Calculated properties

Compound & Case & Theory & Remark & Number of s electrons gained within the atom's sphere on introducing the defect \\
\hline
amorphous oxide with a metal composition of In:Ga:Zn = 4:1:1 & Ga atom (with a share of the trapped electrons; neighbours O at 1.88, 1.88 and 1.90 Å; nearest metal In at 2.77 Å; 1.32 Å from the defect) at an O vacancy (charge 0; the missing O was bonded to 2 In, 1 Ga and 1 Zn; nearest metals Ga at 1.3 Å, In at 2.0 Å, In at 2.4 Å, Zn at 2.5 Å and In at 3.5 Å) & r²SCAN & a learned potential made the glass & 0.12 \\